Calculated properties

Crystal & Case & Method & Remark & E_ads (vs. ½ [AlMe2Cl]2) [eV] \\
\hline
AlMe2Cl adsorbed on fluorinated α-Al2O3(0001), with 5.1 terminal F and 5.1 bridging F per nm² & coverage 0.73 per nm², intact & RPBE-D3//r2SCAN+rVV10 & not checked against measurements & -0.82 \\